How well do first-principles methods describe C (Fd-3m)?

Band gap
- calculated, r2SCAN+rVV10: 4.33 eV
- calculated, dielectric-dependent hybrid r2SCAN: 5.59 eV
- calculated, HSE: 5.30 eV
- experiment: 5.33 eV (diamond, indirect)
- experiment: 5.5 eV (diamond, 298 K)
- experiment: 5.47 eV (diamond, 300 K)